formula; symmetry; system; functional; remark; result
Cs2CaBr6; P2/m; -; r2SCAN+rVV10; -; total magnetic moment per atom 0.00 μB per atom
SiHF2(NHiPr), 450 °C; -; -; B3LYP-D3(BJ); -; reaction energy E_rxn on the oxide substrate -0.61 eV
CdPd2Dy5; I4/mcm, No. 140; -; r2SCAN; "4f moments left out; the magnetic order is undecided"; total magnetic moment per atom 0.07 μB per atom
W5Si3; I4/mcm; (211) surface; r2SCAN; -; work function Φ 4.59 eV
Al3YC3; R3m, No. 160; -; r2SCAN; -; total magnetic moment per atom 0.00 μB per atom
cadmium thiogallate (CdGa2S4); -; H(i); the study of a defect (r2SCAN, against HSE06's band edges); -; defect formation energy E_f (EF at midgap, most favorable chemical potentials) 1.03 eV
Pd3Au/Ag/Pd(111), 20 °C; -; -; VASP (RPBE); -; "εd -1.37 eV; minimum energy change for swapping with a second-layer atom 0.06 eV; adsorption energy (ΔE_ads) for CO -1.50 eV; CO surface coverage 0.45 ML"
GdPt2Sn; P63/mmc; -; r2SCAN; -; "ρ_calc 13.50 g/cc; signed distance to the hull of all other phases (positive above) -25 meV/atom; cohesion energy 5.69 eV per atom; density of states at the Fermi energy 0.45 per eV per atom"
hafnium diantimonide; Pnnm, No. 58; -; r2SCAN; -; formation energy from the elements -0.47 eV per atom
AlCu2TeI3; Cm, No. 8; -; HSE06+D3; -; calculated Eg 2.52 eV
Mo3Nb2O13Cl2; Pm, No. 6; -; HSE06; -; calculated direct gap Eg^dir 2.97 eV
Bi7K3Se12; P-3, No. 147; -; HSE06; -; calculated Eg 1.56 eV